Computed values

At the r2SCAN+rVV10 level, tetragonal ZrO2 (P42/nmc) with cation sites 3.12% occupied by Sr and O sites 1.56% vacant for compensation and 3.12% vacant uncompensated (no applied stress, one SQS realization with cell contents Zr31SrO61) (remark: not checked against measurements) shows a Hill bulk modulus of 161 GPa and a Hill shear modulus of 55 GPa. According to r2SCAN+rVV10, HfO2 in the tetragonal P42/nmc structure with Y replacing 3.12% of the cations and H replacing 1.56% of the anions (no applied stress, one SQS realization with cell contents Hf31YO63H) (remark: not checked against measurements) has a Hill bulk modulus of 202 GPa and a Hill shear modulus of 61 GPa. According to PBEsol, polar o-HfO2 co-doped on the cation sublattice with Sr (6.25%) and Ta (12.5%) (no applied stress, one SQS realization with cell contents Hf26Ta4Sr2O64) (remark: not checked against measurements) has a Hill bulk modulus of 203 GPa and a Hill shear modulus of 99 GPa.